First-principles data

crystal  space group  system  theory  remark  result
ordered SnSe₀.₅Te₀.₅  Cm  -1% uniaxial strain parallel to [100]  MS0  -  electron effective mass m* 0.16 m_0
tungsten  -  -  LDA  -  D(E) averaged from about 0.2 eV below to about 0.2 eV above EF 0.490 states/eV per atom; avg. Fermi velocity vF 8.164 10⁵ m/s
UAu₂Ge₂  I4/mmm  -  HSE06  not the ground state  D(E) averaged from about 0.2 eV below to about 0.2 eV above EF 0.219 states/eV per atom; degree of spin polarisation around EF 17.78 %; highest spin magnetic moment among all atomic sites 2.696 Bohr magnetons
Mg₄Pb₃S₆Se  R3m  -  vdW-DF3-opt1  -  E_f -1.0 eV/atom
BaLaAlO4  I4mm  -  optB88-vdW  doubtful  hole effective mass (harmonic mean over directions) 1.302 m_0
RbCoBiCl6  P312  spins alternating (0001) planes  r2SCAN  -  length of lattice vector a 6.730 Å; cell length c 7.215 Å; ρ_calc 3.321 g/cm^3; average nearest-neighbour interatomic distance 2.572 Å
FeIr₂Co  Pmmn  -  r2SCAN  -  D(E) averaged from about 0.2 eV below to about 0.2 eV above EF 0.987 states/eV per atom; degree of spin polarisation around EF 22.46 %; highest spin magnetic moment among all atomic sites 2.891 Bohr magnetons
HfSnPtS₆  P3m1  constrained to the HfSnPtSe₆ lattice  r2SCAN+D3(BJ)  -  average nearest-neighbour interatomic distance 2.538 Å; mean distance between the sulfur site and the 3 closest atoms 2.538 Å
Ca₂Au₅Al₂  P4/mmm  (100) in-plane biaxial strain of +0.5%  r2SCAN  -  strain energy 0.415 meV/atom; mean biaxial stress (tension positive) 0.558 GPa
Lu₂CN₂O₂  P-3m1  -  PBEsol  -  calculated smallest direct gap 3.759 eV
CoNi₃Si₄  Pmc2₁  -  r2SCAN  -  average volume per atom 12 A^3/atom
La2PbI2  R-3m  +1% biaxial strain in the (001) plane, other dimensions held  PET-OMat-S+D3(BJ) (machine-learned potential)  -  strain energy 1.236 meV/atom; mean biaxial stress (tension positive) 0.490 GPa